Q: What does r2SCAN on r2SCAN+rVV10 geometries give for a surface Hf atom (bonded to 5 O and F; 4.0 Å below the adsorbate-free surface's top heavy atom) beside reacted SiCl4 (split into Cl3Si (on O) and Cl (on Hf)) on amorphous HfO2 with 6.7 F per nm² (coverage 0.84 per nm²) (remark: one small patch, and a learned potential made the glass; the surface is metastable, as it has a lower form; other products may be lower)?
A: The ground-state QTAIM charge of Hf is 2.66 e and the final-state partial charge on Hf from Bader analysis, including the charge of the core hole is 2.79 e.